DFT results

DFT (PBE) run on cubic PbF₂, (1 1 1)-oriented surface, 6.9 Å thick film (remark: doubtful) finished: minimum interatomic distance = 2.390 angstrom
DFT (PBE) run on YPbPSe in P4/mmm, #123, neutral P-on-Se antisite, supercell size: 32 atoms finished: N(E) within ~0.4 eV of EF = 0.149 states/eV per atom
SevenNet-0 (machine-learned potential) run on ordered Ta₀.₅Nb₀.₅N in Pc, #7 finished: V/N = 11 A^3/atom
MACE-MPA-0 (machine-learned potential) run on NiSi (nickel silicide) in Pmmn, #59, (1 1 0)-oriented surface, 8.8 Å thick film (remark: doubtful) finished: surface energy per unit area = 1.2 J/m²
DFT (PBEsol) run on ordered Hf₀.₅Zr₀.₅O₂ in P-4m2, #115 (remark: doubtful) finished: hole eff. mass (directional harmonic avg.) = 1.259 m_0
DFT-LDA run on ScBi₃S₂Se₂Te₂, two-dimensional (2D) nanosheet finished: computed Eg = 1.1 eV
HSE06@PBE run on ordered Si₀.₅Ge₁.₅N₂O in P1, #1, neutral O self-interstitial, supercell size: 30 atoms finished: computed largest energy gap near the Fermi level = 4.641 eV, computed HOMO-LUMO gap = 4.641 eV
PBE+D3(BJ) run on 2H-PbI₂ in P-3m1, #164 finished: me* = 0.32 m_0
DFT (r2SCAN) run on MoO₃-II, two-dimensional (2D) nanosheet, 2-layer stack finished: electron affinity χ = 6.9 eV [expt.: MoO3 (Pnma): electron affinity 6.4 eV]
PBE0@PBE run on Al₂GaB₃N₃P₃ in P31m, #157, (10-10)-oriented surface, 14.3 Å thick film finished: computed lowest direct band-gap energy E_dir = 2.800 eV
DFT (PBEsol) run on wurtzite InN, neutral vacant In site, supercell size: 36 atoms finished: cell spin magnetic moment = 2.906 μ_B, largest atomic spin magnetic moment = 0.524 μ_B
PBE+D3(BJ) run on ordered Al₀.₅In₀.₂₅Ga₀.₂₅Te₀.₂₅Se₀.₇₅ in Cm, #8 finished: hole eff. mass (directional harmonic avg.) = 0.290 m_0, G_Hill = 16.28 GPa, Hill-averaged Young's modulus = 40.86 GPa, highest zone-center phonon frequency of the computed cell = 369.8 1/cm, mixing enthalpy with respect to Cm In₃GaTeSe₃ and Cm Al₃GaTeSe₃ = -9.376 meV atom⁻¹